DFT results

- kotoite (trimagnesium diborate): AMSET (on r2SCAN's bands) mobility of electrons in the photodiode 98.6 cm²/(V s), mobility of holes in the photodiode 5.1 cm²/(V s)
- lithium scandium double tungstate (LiScW2O8) (space group C2/c): AMSET (on r2SCAN's bands) mobility of electrons in the photodiode 7.3 cm²/(V s), mobility of holes in the photodiode 6.1 cm²/(V s)